First-principles data

When CaPbTi2O6 [I-42m, No. 121] is calculated with PBE (remark: doubtful), the hole mass (harmonic mean over directions) is 1.310 m_e.
When TiGeO4 [P21/c] (-3% uniaxial strain along [100]) is calculated with PBEsol, the lowest optical phonon at the zone centre (negative if imaginary) is 59.67 cm⁻¹, the mean electronic relative permittivity is 6.196 and the long-wavelength refractive index (mean over directions) is 2.489.